DFT results

1. PdTa in P4/nmm, +3% biaxial strain parallel to (001): EAM (force field) (remark: without LO-TO splitting) highest Γ-point phonon frequency 159 1/cm